DFT results

r2SCAN predicts that a neutral Zr vacancy defect in MgZrCo [Cmcm, No. 63] (36-atom cell, from the pure elements) (remark: doubtful: it includes the strain energy of another functional's geometry) has a formation enthalpy of 3.45 eV.